Task: estimate the DFT (r2SCAN) result for a (10-10) slab of Fe2Cr in P-3m1 (13.7 Å thick film) (remark: doubtful).
Answer: mean density of states in a window of roughly ±0.2 eV centred on EF 0.839 states/eV per atom, spin polarization ratio near the Fermi energy 15.23 % and maximum local spin moment 2.703 μB